## silanol-terminated SiO2 (α-cristobalite, (101) face) with 4.9 single ≡Si–OH sites per nm², I atom (bonded to Ga; accepting an H bond from O; one of 3 alike) of intact adsorbed GaI3, adsorbate coverage of 0.61 per nm²
r2SCAN ΔSCF on r2SCAN+rVV10 geometries results
remark: not checked against measurements
I 3d5/2 binding energy shift relative to I bonded to Ga in gas-phase GaI3: -0.90 eV
initial-state contribution to the I 3d5/2 core-level shift relative to I bonded to Ga in gas-phase GaI3: -0.35 eV
final-state component ΔE_final of the I 3d5/2 shift from I bonded to Ga in GaI3 gas: -0.55 eV